Simulation summary

When Fm-3m LiF(100) on Cmce Bi2TeO6(110), fit 2 is calculated with r2SCAN+rVV10 with HSE06 band edges, the valence-band edge of LiF above that of Bi2TeO6 is -2.24 eV and the conduction-band edge of LiF above that of Bi2TeO6 is 6.65 eV.
We ran r2SCAN+rVV10 with HSE06 band edges on orthorhombic TlI (001) covered by cubic NaBr (100) and found that its valence-band edge of NaBr above that of TlI is -1.35 eV and its conduction-band edge of NaBr above that of TlI is 1.74 eV.
We ran r2SCAN+rVV10 with HSE06 band edges on hexagonal ZnO (10-10) covered by monoclinic HfO2 (10-1) and found that its valence-band edge of HfO2 above that of ZnO is -0.210 eV and its conduction-band edge of HfO2 above that of ZnO is 2.93 eV. Measurements on the interface of HfO2 with ZnO find a conduction band offset of 2.29 eV (HfO2's edge is the higher).
When cubic Mg2Sn (110) covered by cubic NaF (100) is calculated with r2SCAN+rVV10 with HSE06 band edges, the valence-band edge of NaF above that of Mg2Sn is -7.09 eV and the conduction-band edge of NaF above that of Mg2Sn is 1.71 eV.
When orthorhombic antiperovskite Sr3SiO (010) covered by rock-salt KF (100) is calculated with r2SCAN+rVV10 with HSE06 band edges, the valence-band edge of KF above that of Sr3SiO is -6.81 eV and the conduction-band edge of KF above that of Sr3SiO is 0.902 eV.
We ran r2SCAN+rVV10 with HSE06 band edges on cubic ZnS (110) covered by cubic AlP (110) and found that its valence-band edge of AlP above that of ZnS is 0.725 eV and its conduction-band edge of AlP above that of ZnS is -0.414 eV.
When tetragonal LaCuOSe (100) covered by cubic CdSe (110) is calculated with r2SCAN+rVV10 with HSE06 band edges, the valence-band edge of CdSe above that of LaCuOSe is -1.06 eV and the conduction-band edge of CdSe above that of LaCuOSe is -2.29 eV.
When hexagonal ZnS (10-10) [4H polytype] covered by rock-salt LiF (100) is calculated with r2SCAN+rVV10 with HSE06 band edges, the valence-band edge of LiF above that of ZnS is -3.77 eV and the conduction-band edge of LiF above that of ZnS is 4.64 eV.
When trigonal SrZn2P2 (0001) covered by rhombohedral Al2O3 (0001) is calculated with r2SCAN+rVV10 with HSE06 band edges, the valence-band edge of Al2O3 above that of SrZn2P2 is -2.89 eV and the conduction-band edge of Al2O3 above that of SrZn2P2 is 3.86 eV.
When Fm-3m BaF2(111) on F-43m InP(111)B, fit 2 is calculated with r2SCAN+rVV10 with HSE06 band edges, the valence-band edge of BaF2 above that of InP is -4.66 eV and the conduction-band edge of BaF2 above that of InP is 2.80 eV.
We ran r2SCAN+rVV10 with HSE06 band edges on monoclinic HgCdO2 (100) covered by tetragonal SnO2 (110) and found that its valence-band edge of SnO2 above that of HgCdO2 is -1.81 eV and its conduction-band edge of SnO2 above that of HgCdO2 is -0.808 eV.
We ran r2SCAN+rVV10 with HSE06 band edges on Fm-3m SrCl2(111) on R-3m Ca2PI(0001) and found that its valence-band edge of SrCl2 above that of Ca2PI is -3.46 eV and its conduction-band edge of SrCl2 above that of Ca2PI is 0.865 eV.